Simulation summary

crystal  space group  functional  remark  formation energy from the elements [eV per atom]  observed
cubic CaF6Zr  -  HSE06 hybrid DFT  -  -4.03  -
ordered Y3Sc0.5In0.5N4  P2/m, #10  r2SCAN meta-GGA  -  -1.77  -
Zr2Ta2NbFe  C2/m  DFT (PBEsol)  -  -0.10  -
ordered PbCdSn2Te3.5S0.5  Cm, #8  DFT-LDA  doubtful: it includes the strain energy of another functional's geometry  -0.31  -
CGa2Ti6  Fm-3m, #225  DFT (PBEsol)  -  -0.50  -
powellite (CaMoO4)  -  MS2  doubtful: it includes the strain energy of another functional's geometry  -2.55  formation enthalpy -1541.4 kJ/mol (single crystal, 298 K)
LaPd3Sn  Imma, #74  HSE06 hybrid DFT  -  -0.87  -
HfS4Se2Sn2  C2/m, #12  PET-OMat-S+D3(BJ) (machine-learned potential)  -  -0.79  -